Computed values

crystal; symmetry; system; theory; remark; result
Zr3Ni4Ge4; No. 71; applied [100]–[010] shear of +4.5%; r²SCAN; -; "average nearest-neighbor distance 2.471 Å; min. Ni–1NN distance 2.362 Å; longest Ni–X distance (X = first-shell neighbor) 2.914 Å"
BaCaN4; C2; +4.5% shear strain between [001] and [010]; r²SCAN; -; "average nearest-neighbor distance 1.641 Å; min. Ba–1NN distance 2.585 Å; longest Ba–X distance (X = first-shell neighbor) 3.057 Å"
Si4C3Ge; No. 6; applied [100]–[010] shear of +2.4%; PBEsol; -; "average nearest-neighbor distance 1.949 Å; min. Ge–1NN distance 2.247 Å; longest Ge–X distance (X = first-shell neighbor) 2.282 Å"
Sc6WO12; No. 148; ε = +2% along [1-100], all other strain components zero; HSE06; -; "average nearest-neighbor distance 2.006 Å; min. O–1NN distance 1.914 Å; longest O–X distance (X = first-shell neighbor) 2.258 Å"
Ti2CrIr2NiAl2; No. 115; keeping the Ti2CrIr2NiGa2 lattice; PBEsol; -; "average nearest-neighbor distance 2.581 Å; mean Al-site bond distance (CN = 8) 2.595 Å"
CuFeS2 (copper iron sulfide); No. 115; keeping the CuAlS2 lattice; r²SCAN; -; "average nearest-neighbor distance 2.279 Å; mean Fe-site bond distance (CN = 4) 2.287 Å"
Be2AsN3; No. 36; keeping the Be2PN3 lattice; HSE06; -; "average nearest-neighbor distance 1.689 Å; mean As-site bond distance (CN = 4) 1.761 Å"
Ta2W7; No. 164; keeping the V2W7 lattice; r²SCAN; -; "average nearest-neighbor distance 2.691 Å; mean Ta-site bond distance (CN = 8) 2.718 Å"
Ca2LiAuIn4; Amm2; on the lattice of Sr2LiAuIn4; r²SCAN; -; "average nearest-neighbor distance 2.991 Å; mean Ca-site bond distance (CN = 13) 3.511 Å"
Co4AgRu5; P4/mmm; on the lattice of Co4AgAl5; PBEsol; -; "average nearest-neighbor distance 2.477 Å; average first-shell bond length around the Ru site 2.464 Å"
Ag9Cu3Sn4; No. 6; under biaxial strain of -4.5% in the (010) plane, other dimensions fixed; r²SCAN; -; "average nearest-neighbor distance 2.738 Å; min. Ag–1NN distance 2.673 Å; longest Ag–X distance (X = first-shell neighbor) 3.020 Å"
La2PtLi; No. 26; keeping the La2PtPd lattice; r²SCAN; -; "average nearest-neighbor distance 2.861 Å; mean Li-site bond distance (CN = 9) 3.070 Å"
tetragonal strontium tungstate; -; applied [001]–[100] shear of +1.5%; r²SCAN; -; "average nearest-neighbor distance 1.924 Å; min. Sr–1NN distance 2.563 Å; longest Sr–X distance (X = first-shell neighbor) 2.632 Å"
MnCuZn6; No. 123; under biaxial strain of +3% in the (001) plane, other dimensions fixed; PBEsol; -; "average nearest-neighbor distance 2.649 Å; min. Zn–1NN distance 2.641 Å; longest Zn–X distance (X = first-shell neighbor) 2.826 Å"
Cr4GaTe4Se4; No. 216; keeping the Mo4GaTe4Se4 lattice; PBEsol; -; "average nearest-neighbor distance 2.435 Å; mean Cr-site bond distance (CN = 3) 2.354 Å"
MgMn3SeSTe2; No. 8; keeping the MgCd3SeSTe2 lattice; HSE06; -; "average nearest-neighbor distance 2.625 Å; mean Mn-site bond distance (CN = 4) 2.719 Å"
Mg3Zn4Te7; No. 8; keeping the Cd3Zn4Te7 lattice; HSE06; -; "average nearest-neighbor distance 2.706 Å; mean Mg-site bond distance (CN = 4) 2.803 Å"
A-type cerium(III) oxide; -; under biaxial strain of -4.5% in the (11-20) plane, other dimensions fixed; PBEsol; -; "average nearest-neighbor distance 2.289 Å; min. O–1NN distance 2.243 Å; longest O–X distance (X = first-shell neighbor) 2.552 Å"
RbYbSe2; No. 166; under biaxial strain of +1% in the (0001) plane, other dimensions fixed; HSE06; doubtful: two programs disagree under PBEsol; "average nearest-neighbor distance 3.003 Å; min. Se–1NN distance 2.854 Å; longest Se–X distance (X = first-shell neighbor) 2.854 Å"
zircon-type ScVO4; I41/amd; +3% biaxial strain in the (001) plane, other dimensions held; HSE06; -; "average nearest-neighbor distance 1.793 Å; min. V–1NN distance 1.706 Å; longest V–X distance (X = first-shell neighbor) 1.706 Å"
InAlN2; Pca21; on the lattice of GaAlN2; r²SCAN; -; "average nearest-neighbor distance 1.851 Å; mean In-site bond distance (CN = 4) 2.061 Å"
Rb2TaBr6; No. 225; keeping the Cs2TaBr6 lattice; r²SCAN; -; "average nearest-neighbor distance 2.854 Å; mean Rb-site bond distance (CN = 12) 3.839 Å"
BaOsGeO6; No. 149; applied [1-100]–[11-20] shear of +3.6%; HSE06; -; "average nearest-neighbor distance 1.987 Å; min. Ba–1NN distance 2.732 Å; longest Ba–X distance (X = first-shell neighbor) 2.794 Å"
TeBr; C2/m; +1.12% shear strain between [010] and [100]; r2SCAN+D3(BJ); -; "average nearest-neighbor distance 2.744 Å; min. Br–1NN distance 2.569 Å; longest Br–X distance (X = first-shell neighbor) 2.940 Å"